DFT results

A hydrogen interstitial in CuPt-type In₀.₅Ga₀.₅P was studied in the study of a defect (r2SCAN, against HSE06's band edges), where its defect's formation energy in mid-gap, under the growth that favours it equals 1.65 eV. DyCoSi2 in Cmcm was studied in r²SCAN, where its density equals 7.21 g/cm³, its energy above competing phases equals -5 meV/atom and its states at Fermi level equals 0.44 per eV per atom.